Simulation summary

Q: What does GGA-PBEsol give for TiSiO₄ [F4̄3m] (external pressure of 1.5 GPa)?
A: The a-axis lattice constant is 7.875 Å, the mass density is 1.903 g/cm3, the mean nearest-neighbor separation is 1.649 Å, the shortest Ti–X distance (X in the first shell) is 1.790 Å, the d_max from Ti to its first coordination shell is 1.790 Å and the volume change is -1.253 %.

Task: estimate the GGA-PBE result for B2 ScRu [Pm-3m] (-2.4% uniaxial strain along [001]) (remark: without LO-TO splitting).
Answer: highest Γ-point phonon frequency 214 cm⁻¹